| Compound | System | Method | Remark | Dissociation energy for release of a free H atom, defect charge q = -2 in both initial and final states [eV] | Dissociation energy for release of a free H atom, EF = E_CBM of a-InGaZnO4 [eV] |
|---|---|---|---|---|---|
| V_Ga + H near the interface of an amorphous HfO2 film on amorphous InGaZnO4 | 1.0 angstroms inside the InGaZnO4 (amorphous) from interface 1 | HISS | one site in one model; the defect moves or rebonds away from this site; not checked against measurements | 5.26 | 4.07 |